First-principles data

With r²SCAN+rVV10, we obtain for the etch step HF(g) → F (on 1 Ti) + H (on 1 O), with the surface's Ti-F formed (HF splitting its H-F bond, starting over Ti and O) on fluorinated anatase TiO₂(001) slab, terminal F density 4.7 nm⁻² (in-plane supercell area: 1.28 nm2) a transition-state Bader charge of the reacting Ti atom of 2.37 e, a transition-state Bader charge of the reacting O atom of -1.14 e, a transition-state Bader charge of the reacting F atom of -0.72 e and a transition-state Bader charge of the reacting H atom of 0.71 e. With r²SCAN+rVV10, we obtain for the reaction O-Ti(OiPr)3* + H2O → O-Ti(OH)(OiPr)2* + iPrOH (co-reactant's ligand exchange; following O-H* + Ti(OiPr)4 → O-Ti(OiPr)3* + iPrOH; the grafted Ti is bonded to two O of the surface) on hydroxylated m-ZrO₂(1̄11) with 4.5 bridging OH per nm² (computational cell spanning 1.33 nm^2) (remark: charges from the smooth valence density) a transition-state Bader charge of the reacting titanium atom of 2.29 e and a transition-state Bader charge of the reacting hydrogen atom of 0.65 e. Calculations on the reaction O-H* + Ti(OEt)4 → O-Ti(OEt)3* + EtOH (first ligand exchange) on hydroxylated Al₂O₃(0001) of the α phase, with 15.3 bridging OH groups per nm² (computational cell spanning 1.37 nm^2) with r²SCAN+rVV10 (remark: charges from the smooth valence density) yield a transition-state Bader charge of the reacting titanium atom of 2.27 e.